Computed values

Compound, Symmetry, Functional, Result
Ag2AlCl6, C2/c, r2SCAN+rVV10, plasma frequency 2.05 eV; rms band velocity at the Fermi level 3.44 ×10⁵ m/s; ρλ 40.8 ×10⁻¹⁶ Ω m²; minimum plasma frequency 0.21 eV; max. plasma freq. 3.53 eV; ρ × λ (best axis) 13.7 ×10⁻¹⁶ Ω m²
C2H5KN3O3PS2, P-1, r2SCAN+rVV10, K 3p orbital occupancy per atom 6.0; occupied K 3p band center relative to the valence band maximum -12.03 eV; C 2p orbital occupancy per atom 1.6; occupied C 2p band center relative to the valence band maximum -7.03 eV; P 3p orbital occupancy per atom 1.9; occupied P 3p band center relative to the valence band maximum -6.23 eV